When TiSi3C4 (space group P-4m2) (+1% biaxial strain in the (001) plane) is calculated with PBEsol on HSE06 bands + spin-orbit coupling, the directionally averaged hole mobility at 300 K is 235.2 cm² V⁻¹ s⁻¹, the average hole mobility in the strained plane at 300 K is 209.4 cm² V⁻¹ s⁻¹ and the mobility of holes along the normal to the strained plane at T = 300 K is 286.7 cm² V⁻¹ s⁻¹.